First-principles data

When LaPtNi3Pd (space group Imma) is calculated with r2SCAN, the mean nearest-neighbour (NN) distance of nickel for a coordination number of 8 is 2.593 Å.